| Crystal | Symmetry | Theory | Remark | Hole mass (harmonic mean over directions) [m_e] |
|---|---|---|---|---|
| OsBiSb | Pmn2_1 | r2SCAN | - | 0.412 |
| BaPtTeO6 | P312 | AM05 | doubtful | 3.833 |
| Ag3SnF7 | Cm | r2SCAN+rVV10 | doubtful | 6.075 |
| CdB2GeO6 | R-3 | r2SCAN | doubtful | 1.670 |